Simulation summary

compound, space group, system, theory, nearest-neighbor distance of V at the dislocation core [Å], Löwdin charge on V at the dislocation core [e], distance of the lowest-energy site from the dislocation core centre [Å], excess Voronoi volume of its most stable site in the clean dislocation core [%]
cubic niobium (Nb), Im3̄m, "vanadium replacing niobium at the pure screw (1/2)⟨111⟩ dislocation, b = 1/2⟨111⟩, ξ ∥ ⟨111⟩, defect repeated periodically every 8.5 Å along the line", PBEsol, 2.67, 0.35, 3.1, 0.8